Calculations on In9AlGa2Te3Se9 (P31m) with PBE+D3(BJ) yield an E_mix (ref. In₃GaTeSe₃ and In₃AlTeSe₃, both P3m1) of -0.559 meV atom⁻¹.